GaSrNaF6 in P312, No. 149, oxygen at the fluorine position (O(F)), with 16.7% oxygen; HSE06; calculated largest spacing between adjacent energy levels near the Fermi level 3.931 eV; calculated energy of the lowest unoccupied state relative to the highest occupied state 3.931 eV; total spin magnetic moment of the cell 1 Bohr magnetons; maximum atom-resolved spin moment 0.844 Bohr magnetons
SnMo2S6 in P3m1, No. 156; sX-LDA; calculated largest spacing between adjacent energy levels near the Fermi level 0.291 eV; calculated energy of the lowest unoccupied state relative to the highest occupied state 0.291 eV